Simulation summary

Formula & Symmetry & Functional & Result \\
\hline
Na4CoAuO5 & Cmcm & r2SCAN+U & average net Bader charge per Na atom 0.87 e; average net Bader charge per Co atom 1.56 e; average net Bader charge per Au atom 0.97 e; average net Bader charge per O atom -1.20 e \\
AuAg$_{4}$La$_{5}$ & P4/mmm & r2SCAN & average net Bader charge per La atom 1.36 e; average net Bader charge per Ag atom -1.30 e; average net Bader charge per Au atom -1.59 e \\
C$_{10}$H$_{6}$CdN$_{12}$ & I4$_{1}$/amd & r2SCAN+rVV10 & average net Bader charge per Cd atom 1.34 e; average net Bader charge per C atom 0.67 e; average net Bader charge per N atom -0.73 e; average net Bader charge per H atom 0.10 e \\
PaCuNaSe$_{4}$ & P2$_{1}$/m & r2SCAN & average net Bader charge per Na atom 0.88 e; average net Bader charge per Cu atom 0.37 e; average net Bader charge per Pa atom 2.13 e; average net Bader charge per Se atom -0.85 e \\
Sn$_{2}$Zn$_{2}$Y & Cmcm & r2SCAN & average net Bader charge per Y atom 1.53 e; average net Bader charge per Zn atom -0.13 e; average net Bader charge per Sn atom -0.63 e \\
Mn$_{2}$Cu$_{2}$O$_{7}$ & C2/c & r2SCAN+U & average net Bader charge per Cu atom 1.28 e; average net Bader charge per Mn atom 2.02 e; average net Bader charge per O atom -0.94 e \\
C$_{14}$H$_{11}$N$_{2}$O$_{11}$Tb & P$\bar{1}$ & r2SCAN+rVV10 & average net Bader charge per N atom -1.32 e; average net Bader charge per H atom 0.45 e; average net Bader charge per Tb atom 2.30 e; average net Bader charge per C atom 0.66 e; average net Bader charge per O atom -1.26 e \\
Ir & R$\bar{3}$m & r2SCAN & average net Bader charge per Ir atom 0.00 e \\